Computed values

r2SCAN+rVV10 predicts that the band of the N-H stretch of weakly hydrogen-bonded NH bonded to Al and Si (one mode per cell) at the reacting site after the step N-H* + SiMe3(NMe2) → N-SiMe3* + HNMe2 on AlN(10$\bar{1}$0) with NH$_{2}$ and H coadsorbed one per site on all first-layer Al and N atoms respectively (0.9 nm² cell) (remark: the product may have lower forms) has an average length of the stretching bonds of 1.022 Å, an axial component of the bond's Cartesian interatomic force constant of 38.3 eV/Å² and a hydrogen-bonding distance r(H···N) of 2.33 Å. rev-vdW-DF2 predicts that the band of the O-H stretch of OH bonded to Si (the lower in wavenumber of 2 such; one mode per cell) at the reacting site before the step O-SiH2I* + H2O → O-SiH2(OH)* + HI (earlier: SiH2I2 binds at O-H and loses I as HI) on α-cristobalite SiO2(101) with 4.9 single silanols per nm² (1.6 nm² cell) has an average length of the stretching bonds of 0.979 Å. rev-vdW-DF2 predicts that the band of the Si-H stretch of SiH bonded to three Si (one mode per cell) at the reacting site before the step Si-H* + HfCl4 → Si-HfCl3* + HCl on Si(110):H with one H on every atop site (1.3 nm² cell) has an average length of the stretching bonds of 1.508 Å. rev-vdW-DF2 predicts that the band of the Si-Si stretch of SiH3 bonded to Si (mixed with the motion of the slab's own bonds; one mode per cell) at the reacting site after the step SiH4(g) → SiH3* + H* (at the two atoms of one dimer (bare Si and bare Si)) on clean Si0.75Ge0.25(001)-2×1 (2.4 nm² cell) (remark: the product may have lower forms) has an average length of the stretching bonds of 2.345 Å. rev-vdW-DF2 gives the band of the C-C stretch of CH bonded to two C and Hf (mixed with the bend of CH bonded to two C and Hf; the highest in wavenumber of 3 such; one mode per cell) at the reacting site after the step N-H* + Hf(MeCp)2Me(OMe) → N-Hf(MeCp)2(OMe)* + CH4 on (0001) face of beta-Si$_{3}$N$_{4}$ carrying 6.0 NH$_{2}$ sites and 6.0 NH sites per nm² (1.5 nm² cell) (remark: the product may have lower forms) an average length of the stretching bonds of 1.420 Å. rev-vdW-DF2 predicts that the band of the symmetric C-H stretch of CH3 bonded to O (one mode per cell) at the reacting site after the step O-H* + Hf(MeCp)2Me(OMe) → O-Hf(MeCp)2(OMe)* + CH4 on α-Al$_{2}$O$_{3}$(0001) (hydroxylated, bridging OH: 15.3 nm⁻²) (1.4 nm² cell) (remark: the product may have lower forms) has an average length of the stretching bonds of 1.111 Å. rev-vdW-DF2 predicts that the band of the Si-O stretch of OH bonded to Si (the lower in wavenumber of 2 such; 2 modes per cell) on amorphous Si$_{2}$N$_{2}$O at surface coverages of 1.7 nm⁻² for NH$_{2}$, 3.4 nm⁻² for OH and 3.4 nm⁻² for NH (1.2 nm² cell) (remark: one small patch, and a learned potential made the glass) has an average length of the stretching bonds of 1.650 Å. r2SCAN+rVV10 predicts that the band of the antisymmetric Mo-O stretch of O bonded to Mo and Zr (2 modes per cell) at the reacting site after the step O-H* + MoO2Cl2 → O-MoO2Cl* + HCl on hydroxyl-covered monoclinic ZrO$_{2}$($\bar{1}$11) with 4.5 bridged OH groups per nm² (1.3 nm² cell) (remark: the product may have lower forms) has an average length of the stretching bonds of 1.773 Å and an axial component of the bond's Cartesian interatomic force constant of 31.4 eV/Å². rev-vdW-DF2 predicts that the band of the symmetric C-H stretch of CH3 bonded to C (3 modes per cell) at the reacting site after the step O-H* + Hf(NEtMe)4 → O-Hf(NEtMe)3* + HNEtMe on Ge(100)-(2×1) with coadsorbed OH and H (one pair per dimer, all OH along one edge of the dimer row) (1.3 nm² cell) (remark: the product may have lower forms) has an average length of the stretching bonds of 1.103 Å. PBEsol gives the band of the C-C stretch of CH3 bonded to C (mixed with the rock of CH3 bonded to C; skeletal bend at S bonded to C and three Ru; one mode per cell) at the reacting site after the step EtSH → SEt* + H* (EtSH dissociates at a bond to H) on pristine Ru(0001) slab (1.0 nm² cell) (remark: the product may have lower forms) an average length of the stretching bonds of 1.510 Å. PBEsol gives the band of the S-H stretch of SH bonded to Zn (the lower in wavenumber of 2 such; one mode per cell) on ZB ZnS(110) at a coverage of 1 H$_{2}$S per top-layer Zn (2/3 as H$_{2}$S*, 1/3 as SH* + H*) (1.2 nm² cell) an average length of the stretching bonds of 1.370 Å. r2SCAN+rVV10 predicts that the band of the N-H stretch of hydrogen-bonded NH bonded to three Ga (6 modes per cell) on GaN(10-10), with one F on each top Ga and one H on each top N (1.0 nm² cell) has an average length of the stretching bonds of 1.027 Å, an axial component of the bond's Cartesian interatomic force constant of 37.9 eV/Å² and a hydrogen-bonding distance r(H···F) of 2.17 Å.